DFT results

Ga3NiS6 (P1) by r2SCAN → maximum local magnetic moment 1.44 Bohr magnetons, net magnetization 0.00 T, FM stabilisation energy against the most favourable competing order -52 meV per magnetic atom
Ca2O4V (Cmce), kelvin: 600 by PBEsol+DMFT on the frontier bands at 600 K, paramagnetic → paramagnetic DMFT energy gap in a low-energy model of the frontier bands 1.2 eV, screened local moment along a single axis in paramagnetic frontier-band DMFT 1 Bohr magnetons, instantaneous local moment √⟨m_z²⟩ from DMFT for the frontier bands 1 Bohr magnetons
B10Na2Nb3 (P6/mmm) by PBE → crystallographic density D_x 4.70 g/cm3, energy relative to competing phases 8 meV per atom, energy of cohesion 6.16 eV atom⁻¹, DOS at the Fermi level 0.15 per eV per atom
BaCo2Sb2 (I4/mmm) by r2SCAN+rVV10 → formation energy from the elements -0.37 eV atom⁻¹